{"formula": "a-InGaO (In:Ga = 1:2)", "case": "O atom (neighbours Ga at 1.81 Å (which has 4 O), Ga at 1.87 Å (6 O), Ga at 1.93 Å (5 O)), defect-free quenched configuration #2, spectral broadening 1 eV, measured ZnO peak used as the energy calibration standard", "xc": "r2SCAN with a full core hole", "remark": "not checked against measurements; a learned potential made the glass", "O K-edge absorption cross section at the 1st of 2 peaks [Mb]": 1.14, "X-ray absorption cross-section σ at the 2nd of 2 O K-edge peaks [Mb]": 0.56}
{"formula": "hydroxylated anatase TiO2(001) at a terminal OH coverage of 4.7 nm⁻²", "case": "O atom (in C6H18N3O3Ti; bonded to O and C, and to Ti of the surface) of the adsorbed product of the step O-Ti(NMe2)3* + O3 → O-Ti(NMe2)2(NMeCH2-OOOH)* (earlier: Ti(NMe2)4 binds at O-H and loses NMe2 as HNMe2), surface coverage 0.78 nm⁻²", "xc": "r2SCAN ΔSCF on r2SCAN+rVV10 geometries", "remark": "not checked against measurements; the real surface's full reconstruction is left out; the product may have lower forms; less sure, as electrons probably drifted into a level that the hole pulls down", "O 1s binding energy shift relative to O bonded to O in gas-phase O3 [eV]": -3.11, "ΔBE_final-state(O 1s) relative to O bonded to O in O3(g) [eV]": -2.80}
{"formula": "a regular Si-O bond near the interface of SiO2 on the polar faces of GaN", "case": "1.3 Å into the amorphous SiO2 from interface 1, the Ga face, (0001), of GaN against SiO2, total charge 0, reaction: Si-O + NH3 → Si-NH2 + H-O", "xc": "HSE06", "remark": "one path at one site in one model; the molecule starts bonded to another atom; not checked against measurements", "ΔE‡ (forward) [eV]": 3.41, "reaction energy (negative = exothermic) [eV]": 0.36}
{"formula": "a-InGaZnO (In:Ga:Zn = 1:1:4)", "case": "Zn atom (bonded to 4 O and 1 H; to 4 O without the defect; 2.04 Å from the defect) at an O vacancy with one H 4.2 Å away (charge -1; as H on metal; the missing O was bonded to 1 In and 3 Zn; the metals nearest to the vacant site are Ga at 1.5 Å, In at 1.8 Å, Zn at 2.5 Å, Zn at 2.6 Å and Zn at 3.3 Å)", "xc": "LAK on r2SCAN geometries", "remark": "such values missed their lab check; a learned potential made the glass; metals trap two of the electrons, and in HSE06 such forms are almost never as stable as charge +1", "nuclear quadrupole coupling constant C_Q of ⁶⁷Zn [MHz]": 19.7}
{"formula": "hydroxylated α-Al2O3(0001), with 15.3 bridging OH per nm²", "case": "band of the antisymmetric C-H stretch of CH2 bonded to two C (mixed with the antisymmetric C-H stretch of CH2 bonded to C and Si; antisymmetric C-H stretch of CH3 bonded to C; one mode per cell) at the reacting site after the step O-H* + Si(nPr)Cl3 → O-Si(nPr)Cl2* + HCl, 1.4 nm² cell", "xc": "PBEsol", "remark": "such values missed their lab check in r2SCAN+rVV10; the product may have lower forms", "harmonic frequency ω [1/cm]": 3019}
{"formula": "O dangling bond (backed by one Si) with added H near the interface of amorphous SiO2 on monolayer MoS2", "case": "0.8 Å deep in a-SiO2, measured from interface 2", "xc": "r2SCAN+rVV10", "remark": "one site in one model; a lower structure may be missing; the same calculation in HSE06 missed its lab check", "binding energy (positive if bound) relative to interstitial H 5.1 Å into the amorphous SiO2 (Fermi level at mid-gap of monolayer MoS2) [eV]": 3.31, "binding energy (positive if bound) relative to interstitial H 5.1 Å into the amorphous SiO2 (Fermi level at the CBM of monolayer MoS2) [eV]": 3.04}
{"formula": "ordered Mg0.25Zn0.75Se", "sg": "No. 215", "case": "point defect Cr_i, chemically ordered alloy", "xc": "r2SCAN with HSE06 band edges", "remark": "a lower state may be missing", "ZPL energy for electron capture by the +2 charge state [eV]": 1.85, "lattice reorganization energy λ (e⁻ capture, initial q = +2) [eV]": 0.56, "full width at half maximum of the emission band at room temperature for electron capture at charge +2 [eV]": 0.41}
{"formula": "one Si atom on a suspended h-BN monolayer with a B-centred tetravacancy (the B and its three nearest neighbours removed)", "xc": "HSE06-D3(BJ) on r2SCAN+rVV10 geometries", "remark": "r2SCAN+rVV10 missed the one such barrier measured; bonds of the sheet break open; only between two bound sites, not for getting free; leaving the opening costs more; partly strain, at r2SCAN+rVV10's lattice constant", "barrier height for translocation through the sheet starting from where it lands [eV]": 1.63}
{"formula": "monoclinic zirconia", "sg": "No. 14", "case": "Mg_Zr-V_O complex, charge -1, spin 1/2, on the O site with 3 Zr at a mean 2.09 Å, about C1 symmetry, nucleus: Zr with 6 O at 2.05 to 2.26 Å, 3.43 Å from the atom with the most spin", "xc": "r2SCAN on HSE06 geometries", "remark": "hardly checked against measurements for such a metal; much of the isotropic part may be the PAW potential's error; the isotropic part is numerically unsure by about 3 MHz; the orbital term is left out, and may be large; the isotropic part lacks core polarization; in a test radical the isotropic part was over 25% off the all-electron value", "isotropic component of the ⁹¹Zr hyperfine tensor [MHz]": -53.8}
{"formula": "a-SiOₓ (x = 1.75, Si40O70 model)", "case": "reaction Si-Si + NH3 → Si-NH2 + H-Si of one molecule with one Si-Si bond, lowest obtained in a survey of bonds of the same type", "xc": "r2SCAN on r2SCAN+rVV10 geometries", "remark": "the same calculation in r2SCAN+rVV10 missed its lab check on reaction energies; the glass is a bond-switching model", "energy of reaction from the separated gas molecule and glass, negative when energetically favored [eV]": -0.71}
{"formula": "CH2OH* → HCHO* + H* on D0₂₃-ZrAl3(110), Al-terminated", "xc": "harmonic transition-state theory on r2SCAN+rVV10//rev-vdW-DF2", "remark": "the same calculation in rev-vdW-DF2 missed its lab check on barriers", "lg(k_fwd/s⁻¹) at 200 °C": 4.5, "lg(k_fwd/s⁻¹) at 300 °C": 5.9, "lg(k_fwd/s⁻¹) at 400 °C": 6.9, "log10 of the reverse rate constant in s⁻¹ at 300 °C, per site at unit coverages": 2.3}
{"formula": "the reactant complex of the gas-phase ligand exchange Rh(CH2CHCH2)3 + Zn(C2H5)2 → Rh(CH2CHCH2)2(C2H5) + Zn(CH2CHCH2)(C2H5)", "case": "singlet", "xc": "ωB97X-D3(BJ)", "r_Zn–C (bond formed during the reaction) [Å]": 2.72, "Mayer bond order of the Zn–C bond formed in the reaction": 0.13}
{"formula": "one oxygen atom introduced into the amorphous W2C structure", "case": "average over simulation cells", "xc": "r²SCAN", "remark": "not checked against measurements; an unconverged hop may be higher; a most stable site has a host atom moved to another place, and a lower one may have been missed; a learned potential made the glass", "ZPVE correction to the diffusion activation energy [eV]": -0.01}
{"formula": "o-hafnium oxide", "sg": "No. 29", "case": "point defect N_O, O site with Hf coordination number 3 and average bond distance 2.10 Å, supercell moment 1 μB for charge +2, 0 μB for charge +1, metastable atomic arrangement for charge +1", "xc": "HSE06", "remark": "such energies were too low in their lab check", "vertical PL energy, conduction band electron captured by the defect at q = +2 [eV]": 2.75, "vertical absorption energy for exciting an electron from the defect at charge +1 to the conduction band [eV]": 5.24, "vertical emission energy for radiative hole capture at charge state +1 [eV]": 0.85, "Franck-Condon photoionization energy for hole release from charge +2 [eV]": 3.33}
{"formula": "quartz (silica)", "sg": "No. 154", "case": "P_Si-H_i complex, N↑ − N↓ equivalent to 1 μB at q = -1 and 0 μB at q = -2, higher-lying local minimum at q = -1", "xc": "HISS + one-dimensional multiphonon theory with HSE06 coupling", "remark": "one charge is never the lowest (negative U); the pair isn't bound at some charges; the repulsion is overstated; such values missed their lab check badly, and real capture can be far faster", "electron capture cross-section σn at room temperature via direct multiphonon emission, defect charge q = -1 before capture [cm²]": 7.3e-24}
{"formula": "SiH3-SiH3/HF2⁻ etch reaction (silicon cluster model, Si-Si bond breaking, aqueous)", "case": "2 additional H2O treated explicitly, etchant at 1 mol dm⁻³, associative route as a second alternative to the lowest found", "xc": "PBE0-D3(BJ)/SMD//B3LYP-D4", "remark": "this method missed its lab check", "maximum Gibbs energy rise from the reactants or any minimum to a later transition state at 25 °C [kJ/mol]": 106.6}